Computed values

InScYN3 (#44) (fixed YScGaN3 cell) was studied in WC, where its conduction-band effective mass equals 0.35 m_0.